CaIn2O4 [Fd-3m], F on O's site
functional: r2SCAN with HSE06 band edges
E(+1/0) - E_VBM: 3.51 eV
E_CBM - E(+1/0): 0.05 eV

LaY₃O₆ [C2, #5], Mg replacing La, Wyckoff site 2a, (x, y, z) = (0, 0, 0), atomic chemical potentials minimizing the defect formation energy
functional: r2SCAN with HSE06 band edges
formation energy for EF in the middle of the band gap: 0.90 eV

Mg3Nb6O11 [P-3m1], neutral O vacancy, site 2d at 1/3 2/3 0.81, O-rich
functional: r2SCAN meta-GGA
defect formation energy: 5.46 eV

(100)-oriented half-Heusler TaRuSb surface, outermost layer half a layer of Ru, subsurface TaSb, from the bulk band edges
functional: r2SCAN meta-GGA
ionization potential: 4.37 eV

Lu2RuSnO7 [Fd-3m], random alloy
functional: r2SCAN meta-GGA
average Ru–O nearest-neighbor distance: 2.00 Å
average Sn–O nearest-neighbor distance: 2.04 Å

Sr2TiO3F2 [P4/nmm], Ti vacancy, in the growth that favours it most
functional: r2SCAN with HSE06 band edges
ΔEf(q = +2) with the Fermi energy at the VBM: 3.56 eV
ΔEf(q = +1) with the Fermi energy at the VBM: 4.04 eV
ΔEf(q = 0) with the Fermi energy at the VBM: 4.70 eV
ΔEf(q = -1) with the Fermi energy at the VBM: 6.03 eV
ΔEf(q = -2) with the Fermi energy at the VBM: 7.64 eV
ΔEf(q = -3) with the Fermi energy at the VBM: 9.77 eV

BeGeAsP [Cc], (010) surface, ending in BeP over GeAs, from the bulk band edges
functional: HSE06 hybrid DFT
conduction band minimum below the vacuum level: 4.17 eV

(21̄1̄3)-oriented Zr₂Te₃ surface [R3̄, #148], outermost layer 2 Te, subsurface Zr₃Te₂
functional: r2SCAN+rVV10
E_vac − EF: 4.44 eV

monoclinic ZrO₂, pair made of an O vacancy and N replacing O
functional: r2SCAN meta-GGA
remark: N_O–v_O(+6) may not be converged
pair binding energy for (N_O–V_O)•••••• from N_O•••• + V_O•• (positive if bound): -0.68 eV

chekhovichite (Bi₂Te₂O₅(TeO₃)₂), O vacancy, 4e (0.06, 0.65, 0.34)
functional: DD-RSH-CAM
E(+2/0) - E_VBM: 2.71 eV
E_CBM - E(+2/0): 2.12 eV
E(0/−2) - E_VBM: 3.01 eV
E_CBM - E(0/−2): 1.82 eV

(001)-oriented Mg₆Sn₂Ge surface [Immm, #71], outermost layer half a layer of Mg₂Ge, subsurface Mg₂Sn
functional: r2SCAN meta-GGA
directionally averaged tensile surface stress: 0.2 N/m

CrIrTe₄ [C2/m, #12]
functional: r2SCAN+rVV10
calculated SOC-corrected band gap: 0.00 eV

NbNi₄P₁₆ [C2/c, #15], neutral Nb vacancy, niobium-rich environment
functional: r2SCAN meta-GGA
defect formation energy: 4.16 eV

(100)-oriented YGe surface [Pnma, #62], outermost layer Y, subsurface Ge
functional: r2SCAN meta-GGA
surface energy: 1.63 J/m^2

(110)-oriented Ba₂CoWO₆ surface [Fm3̄m, #225], outermost layer 2 O, subsurface Ba₂CoWO₂, from the bulk band edges
functional: r2SCAN+U
conduction band minimum below the vacuum level: 3.19 eV

(110)-oriented SrAg₂MnV₂O₈ surface [C2/c, #15], outermost layer O (out of AgVO₂), subsurface O, AgO, V, AgVO (out of AgVO₂) and O
functional: r2SCAN+U
surface energy: 0.72 J/m^2